First-principles data

copper(II) chloride, two-dimensional crystal, +2.4% uniaxial strain in its plane, at right angles to a shortest lattice vector by DFT-r2SCAN -> conduction band minimum below the vacuum level 6.28 eV